When gaseous GeH4 (name: germane) is calculated with r2SCAN-D4//ωB97X-D3(BJ) (remark: not checked against measurements), the adiabatic ionisation energy to the rearranged cation is 10.25 eV.